Simulation summary

Q: What does DFT-HSE06 give for the Al_In defect in InSr5Ge2 [Fmmm] (1 of 4 replaced)?
A: The energy of substitution is 0.9 eV.

Task: estimate the SG4 result for TaZrBa2O6 [Fm-3m].
Answer: ν (Hill average) 0.278, longitudinal acoustic velocity (polycrystalline average) 6.277 km s⁻¹, aggregate shear-wave velocity VS 3.481 km s⁻¹ and θD^el 478.4 K

Task: estimate the DFT-HSE06 result for the Li_Cu defect (next to 8 Al, 5 Cu and 1 Ir) in Al8Cu3Co4Ir [Pmm2] (1 of 6 replaced).
Answer: electronic density of states near the Fermi level (within about 0.4 eV) 0.225 states/eV per atom, spin polarisation in the vicinity of the Fermi level -1.09 %, net spin magnetic moment per cell 7.382 Bohr magnetons and maximum spin magnetic moment on a single atom 1.406 Bohr magnetons

Q: What does DFT-PBEsol give for the H_i[0] defect in WLi2F6 [P-31m] (27-atom supercell, referenced to the pure elements)?
A: The energy of formation is 2.0 eV.

Task: estimate the TM result for the (100) surface of Ca2MgRh2 [P4/mbm] (6.9 Å film) (remark: doubtful: it includes the strain energy of another functional's geometry).
Answer: surface formation energy 1.3 J m⁻²

Q: What does DFT-r2SCAN give for a (0001) thin film of Al2Cu2Ni (approximately 10 Å thick, indexed in the ordered unit cell, with Mn on the outermost Al sites)?
A: The WF is 4.3 eV.

Task: estimate the HSE06+D3 result for Sb6STe8 [Cm].
Answer: a-axis length 7.296 Å, b-axis length 12.65 Å, c-axis length 10.51 Å, ρ 6.272 g/cm³, avg. NN distance rNN 2.905 Å and angle β between the conventional lattice vectors a and c 103.2 deg

Q: What does r²SCAN+SOC give for Pd2AsTe [P21/c]?
A: The electronic density of states near the Fermi level (within about 0.4 eV) is 0.452 states/eV per atom.

Task: estimate the DFT-HSE06 result for the Te_P defect (6-fold site) in HfSrP2 [R3m] (1 of 14 replaced).
Answer: energy of substitution 0.3 eV

Q: What does DFT-r2SCAN give for the (101) surface of In4Sc4Y5 [I4/m] (slab thickness = 8.8 Å)?
A: The WF is 3.3 eV.

Task: estimate the DFT (LDA) result for the Cd_Ag defect in SnAg3Y3Se8 [R-3m] (1 of 6 replaced) (remark: doubtful: it includes the strain energy of another functional's geometry).
Answer: energy of substitution -1.0 eV

Task: estimate the DFT-PBEsol result for the (100) surface of TiV5 [Cmmm] (6.4 Å film).
Answer: electronic density of states near the Fermi level (within about 0.2 eV) 1.675 states/eV per atom

Task: estimate the SCAN+rVV10 result for the Hf_Lu defect in Lu2BaO4 [Fd-3m] (x_Hf = 25%).
Answer: calculated largest gap near EF 3.189 eV and calculated energy of the lowest unoccupied state relative to the highest occupied state 0.000 eV

Task: estimate the DFT-HSE06 result for the Te_Bi defect in BiRhS [P213] (1 of 8 replaced) (remark: doubtful: it includes the strain energy of another functional's geometry).
Answer: energy of substitution 0.3 eV

Q: What does DFT-PBEsol give for NiCuK2F6 [I4/mmm]?
A: The maximum spin magnetic moment on a single atom is 1.337 Bohr magnetons.

Q: What does HSE12s give for the Bi_Pd defect in PdSiS3 [C2/m] (1 of 6 replaced) (remark: doubtful: a hybrid seldom loses a moment, so this one has probably kept a false state from its start)?
A: The calculated largest gap near EF is 1.668 eV, the calculated energy of the lowest unoccupied state relative to the highest occupied state is 0.000 eV, the net spin magnetic moment per cell is 0.000 Bohr magnetons and the maximum spin magnetic moment on a single atom is 0.000 Bohr magnetons.

Q: What does r²SCAN+D3(BJ)+SOC give for the Ru_Si defect in CdI2-type SiS2 (1 of 9 replaced)?
A: The calculated largest gap near EF is 1.141 eV and the calculated energy of the lowest unoccupied state relative to the highest occupied state is 0.000 eV.

Q: What does HSEsol give for the (001) surface of α-GaBr2 (slab thickness = 15.0 Å)?
A: The calculated band gap Eg is 4.1 eV.

Q: What does DFT-PBEsol give for the (100) surface of FeNi [P4/nmm] (slab thickness = 4.9 Å)?
A: The avg. NN distance rNN is 2.404 Å, the slab thickness d between the centres of the outermost atoms is 3.534 Å and the min. internuclear distance is 2.398 Å.

Task: estimate the AM05 result for Sr4IrS6 [R-3c].
Answer: average volume per atom 23 Å³/atom

Q: What does DFT-PBEsol give for the (11-20) surface of Fe5Mn3 [R-3m] (slab thickness = 4.8 Å) (remark: doubtful)?
A: The WF is 4.1 eV.

Q: What does HSE03 give for Mo2MgCaO8 [P422]?
A: The electron band mass is 1.78 m_0.

Task: estimate the r²SCAN+rVV10 result for the (100) surface of Ga2AuPdCa [P4/nmm] (slab thickness = 8.4 Å).
Answer: surface formation energy 1.3 J m⁻²

Task: estimate the DFT-PBEsol result for Zr3GeO [Cmcm].
Answer: θD^el 435.8 K